At the scalar-relativistic r2SCAN level, a pair of neutral Ge and Y atoms in vacuum (lowest electronic state found, the interaction energy over the bare nuclei's repulsion) (remark: not checked against measurements) shows a V(r)/[Z₁Z₂e²/(4πε₀r)] at a separation of 2.2 Å of -0.000182.
According to r2SCAN meta-GGA, chromium grain-boundary diffusion along the CSL Σ5 (310)[001] symmetric tilt boundary in face-centred cubic gold (remark: this method missed its lab check; may depend on the cell's width) has a vacancy-mediated migration barrier of substitutional Cr on Au sites along [001], as an Cr–vacancy pair of 0.64 eV.
At the r2SCAN+rVV10 level, the reaction AlH3(NMe3) → AlH2(NMe3)* + H* (AlH3(NMe3) = trihydrido(trimethylamine)aluminium) on clean Ru(0001) (1.01 nm² cell) shows an Al–H separation at the saddle point for the bond that breaks of 2.52 angstrom, a minimum possible magnitude of the transition state's imaginary frequency of 454 cm^-1 and a zero-point energy correction to the transition-state energy relative to the separated reactants of -0.03 eV.
According to PBEsol ΔSCF on r2SCAN geometries, a Ta atom (bonded to 4 N at 2.13 to 2.33 Å and 1 Ta at 3.09 Å; 2.2 Å into the electrode from the electrode's outer plane) in a stack of metal-insulator-metal stack (monoclinic HfO2(001), TaN(001) electrodes) (remark: atoms' shifts narrowly missed their lab check; one small model of the interface; the stack has a lower, rebuilt form) has an offset of the solid's Fermi-referenced Ta 4f binding energy from the vacuum-referenced Ta 4f ionization energy of gaseous TaF5 of -11.91 eV, a Ta 4f core-level shift relative to the mean binding energy inside the electrode of -0.41 eV, a Ta 4f core-level shift in the initial-state approximation, referenced to the mean line inside the electrode of -0.46 eV and a final-state effect on the tantalum 4f binding energy relative to the average inside the electrode of 0.05 eV.
According to LDA on r2SCAN+rVV10 geometries, a free-standing (001) film of 4 cation layers cut from polar orthorhombic (Pca21) ZrO2 (polar axis c, in-plane lattice relaxed, with areas as cut, bare, faces named by its polarization as cut) (remark: not checked against measurements) has a ΔE_bulk of the parent phase relative to the m-phase (P21/c) of 40.1 meV per cation.
At the B2GP-PLYP-D3(BJ)//ωB97X-D3(BJ) level, the gas-phase dissociative ionization e⁻ + ZnMe2(PH3) → ZnMe(PH3)⁺ + CH3 + 2 e⁻ (remark: not checked against measurements) shows a 0 K thermochemical threshold energy of 8.30 eV.
According to DFT-LDA, wz-AlN with a cation-site B concentration of 12.5% (stress-free, one quasi-random Al42B6N48 cell) (remark: not checked against measurements) has an a of 3.023 angstrom and a lattice constant c of 4.847 angstrom.
According to HSE06 hybrid DFT, germanium at the zinc position in cubic zinc sulfide (in its lowest form at each charge) (remark: a charge isn't stable at this strain; not checked against measurements) has a shift of the defect formation energy on +1.5% hydrostatic volume change, q = +1, Fermi level pinned at the valence band maximum of -70 meV, an E_form(ε_biax = +2%) − E_form(ε_biax = 0), (001) plane, q = +1, E_F = E_V of 13 meV, a formation energy relative to the unstrained crystal at -1% strain under [110] uniaxial stress, charge +1, Fermi energy at the valence band edge of 59 meV and a formation energy relative to the unstrained crystal at +1% strain under [110] uniaxial stress, charge +1, Fermi energy at the valence band edge of 2 meV.
At the RPBE//rev-vdW-DF2 level, N2H4* → NH2NH* + H* on Rh(111) precovered with 4.0 Cl/nm² (1.01 nm² cell) (remark: not checked against measurements) shows a ΔE_rxn (species adsorbed separately) of 0.12 eV.
At the HISS level, arsenic at the oxygen position in alpha-quartz silica [No. 154] (net spin 1 μB at charge +2 and 0 μB at charge +1, in a metastable form at charge +1) (remark: it has rearranged away from the named sites; a lower state was found; such values missed their lab check) shows a photon energy of vertical emission on electron capture at charge +2, if radiative of 4.00 eV, an optical ionization energy (vertical) for electron detrapping from charge +1 of 6.08 eV, a vertical emission energy for radiative hole capture at charge state +1 of 2.90 eV and a vertical photoionization energy for hole emission from charge state +2 of 4.97 eV.
At the r2SCAN+rVV10//rev-vdW-DF2 level, the dissociation of adsorbed HBr into adsorbed Br and H on Al/Sc-terminated Al3Sc(111) (remark: not checked against measurements) shows a ΔE_rxn (species adsorbed separately) of -2.02 eV.
At the ωB97M-V//ωB97X-D3(BJ) level, gaseous IrS3 (name: iridium trisulfide) shows a S 3p character of the added electron's orbital in the geometry-optimised anion of 70 %, an Ir 5d character of the added electron's orbital in the geometry-optimised anion of 30 % and a root-mean-square radius of the excess electron's orbital at the optimized anion geometry of 1.8 angstrom.
According to HSE06 on r2SCAN geometries, an extra Zn atom in phosphosilicate glass with one P to eight Si (charge +2, Fermi level at mid-gap, mean over cells' lowest sites) (remark: not checked against measurements; the glass is a bond-switching model) has a solution energy (atomic Zn reference) of 0.42 eV.
According to one-shot HSE06 on r2SCAN+rVV10 orbitals and geometries, a slab model of the orthorhombic Pbcn Hf0.5Zr0.5O2 (001) surface (free-standing, 6 cation layers) (indexed on a 5.0 × 5.7 × 5.2 Å cell, Hf and Zr in alternate planes, with 2 H2O taken up on each face per 28 Å² cell) (remark: not checked against measurements; sensitive to the arrangement of H; the k-mesh can miss a band edge) has an electron affinity E_vac − E_C (bulk E_C, avg. of both faces) of 1.46 eV.
According to RPBE ΔSCF on r2SCAN+rVV10 geometries, a surface Co atom (bonded to H and 9 Co, and to Si of the adsorbate; 0.1 Å above the adsorbate-free surface's top heavy atom) beside reacted SiH(NMe2)3 (split into C6H18N3Si (on Co) and H (on Co)) on clean Co(0001) (coverage 1.19 per nm²) (remark: its lab check passed, but had no case like this; its calibration, in a metal, may not carry over; other products may be lower; about the mean of a spin-split line) has an E_B(Co 2p3/2) (E_F = 0, calibrated to one experimental line) of 778.27 eV.
At the ωB97X-D3(BJ) level, gaseous VO2Br (name: bromodioxovanadium) shows a distance between the central V atom and a coordinating O atom of 1.562 angstrom, a V–Br interatomic distance of 2.325 angstrom, a θ_Br-V-O of 120 ° and a ∠O–V–O of 110 °.
At the r2SCAN+rVV10 level, a coherently strained Re film on a MoS2 monolayer shows an in-plane biaxial strain relative to the film's own bulk hcp (0001) (positive = tensile) of 15.3 %.
At the ωB97M-V/SMD//B3LYP-D4 level, the aqueous cleavage of the Sb-O bond of Sb(OH)2-OSb(OH)2 (a cluster model of the native oxide of a III-V compound of Sb) by water (3 further explicit waters, in pure water, associative path) (remark: this method missed its lab check) shows an electronic energy of the entrance-channel complex relative to the separated-reactant asymptote of -44.8 kJ mol⁻¹, an electronic energy of the Sb–O bond-forming first transition state with respect to the separated reactants of -33.7 kJ mol⁻¹, a first-intermediate (adduct) electronic energy relative to the free reactants of -37.9 kJ mol⁻¹, an electronic energy of the second transition state (hydrogen transfer) with respect to the isolated reactants of 20.7 kJ mol⁻¹, an electronic energy of the second intermediate (adduct) relative to the isolated reactants of 16.2 kJ mol⁻¹ and an electronic energy of TS3 (2 H transfers) relative to the separated reactants of 31.4 kJ mol⁻¹.
According to HSE06 on r2SCAN geometries, an O atom (bonded to 2 In and 2 Zn at 2.02 to 2.12 Å) in In-Ga-Zn oxide (amorphous, 4:2:3 metal atomic ratio) (defect-free, quenched sample 1) (remark: such values missed their lab check; a learned potential made the glass) has a nuclear quadrupole coupling constant C_Q of ¹⁷O of 2.45 MHz.
According to r2SCAN+rVV10//rev-vdW-DF2, the reaction TiCpCl2* → TiCpCl* + Cl* on N/Ti-terminated TiN(100) (remark: this method puts whole depositions too far uphill) has a ΔE_rxn (species adsorbed separately) of 0.49 eV.
At the HSE06-D3(BJ)//r2SCAN+rVV10 level, the etch step *Sr + *OH + HCl(g) → *Sr-Cl + H2O(g) (HCl turning OH into H2O, with its Cl going to Sr; once the site has reacted with 1 HCl) on tetragonal SrTiO3(001) exposing a bare SrO surface plane (1.21 nm² cell) (remark: not checked against measurements) shows a pre-reaction adsorption energy, negative for a bound state of -0.72 eV, a reaction energy at infinite separation of both reactants and products of -1.04 eV, a reaction energy from the separated reactants to the adsorbed products, before desorption of -2.08 eV and a reaction energy of the product desorption step of 1.04 eV.
According to DFT-LDA, vacancy-compensated monoclinic P21/c ZrO2 (6.25 cation% Sr, 3.12% of O sites vacant) with the dopants in successively filled adjacent cation layers perpendicular to [010] of the polar phase (stress-free, Zr30Sr2O62 cell) (remark: not checked against measurements) has an energy above the polar orthorhombic phase (Pca2_1) of -13.3 meV per formula unit.
According to HSE06+rVV10 on r2SCAN+rVV10 geometries, one indium atom on an unsupported 1T-HfS2 monolayer with two sulfur vacancies, one on each side, at the closest possible distance (where it lands, in a periodic sheet of 46 atoms) (remark: the spin state depends on the k-mesh) has an E_HOMO vs. vacuum level on the side with the atom of -4.91 eV and a lowest unoccupied level relative to vacuum on the atom side of -4.61 eV.
At the PBEsol + transition-state theory with r2SCAN vibrations level, the Y adatom on Al/Y-terminated D019 Al3Y(10-10) (ideal cut, lowest-energy termination) (remark: the same calculation in r2SCAN missed its lab check on pure metals' adatoms) shows a log10 of the single-defect diffusivity in the [001] direction in cm² s⁻¹ at 300 °C of -18.8, a base-10 logarithm of the surface mass-transport coefficient δD in cm³ s⁻¹ in the [001] direction at 100 °C, stoichiometric material of -53.9, a base-10 logarithm of the surface mass-transport coefficient δD in cm³ s⁻¹ in the [001] direction at 300 °C, stoichiometric material of -38.0 and a base-10 logarithm of the surface mass-transport coefficient δD in cm³ s⁻¹ in the [001] direction at 400 °C, stoichiometric material of -33.6.